DFT results

Calculations on Cu–0.185% Zr with a grain size of 75 nm and Σ5(310) grain boundaries with PBE with saddles yield a self-diffusion activation energy in the solute-covered boundary of 1.35 eV, an intragranular solute concentration of 0.032 at%, an energy of the segregated relative to the unsegregated state of -1.63 eV and a log10 hours to failure of 6.35.
Calculations on HfAlB4 (P6/mmm) with r2SCAN yield a calculated density of 7.48 g/cm^3, a crystal binding energy relative to isolated atoms of 6.26 eV atom⁻¹ and a density of states at the Fermi level of 0.21 per eV per atom.
With HSE (25% exact exchange, 33% in cubic BN) defect energies in mass action, we obtain for beryllium-doped BAs with a dopant concentration of 10^19.55 cm⁻³, grown at 880 °C and anion share 0.2 a log₁₀ of the hole density in cm⁻³ of 19.55 and a dopant chemical potential relative to saturation of 0.257 eV.
In the lab, Mg2GeO4 (Fd-3m) shows a density of 4.38 g/cm³ (spinel). With r2SCAN, we obtain for gamma-magnesium orthogermanate a calculated density of 4.39 g/cm^3 and a crystal binding energy relative to isolated atoms of 5.23 eV atom⁻¹.
Calculations on CsN3 (P4/mmm) with r²SCAN+rVV10 yield a calculated minimum vertical gap between the valence and conduction bands of 4.22 eV.
In the lab, LaCoO3 (perovskite, R-3c) shows a density of 7.3 g/cm³ (from unit-cell volume). With r²SCAN+U, we obtain for LaCoO₃ (lanthanum cobaltite) (No. 167) (NSP calculation) a calculated density of 7.40 g/cm^3.
With r2SCAN, we obtain for Zr2Pb2B (P-3m1) a calculated bandgap of 0.00 eV.
Calculations on TiMoRu₂As₂(101) (No. 11) with PET-MAD yield a ΔE_ads of undissociated N₂ (relaxed and computed with an ML potential) of -1.05 eV.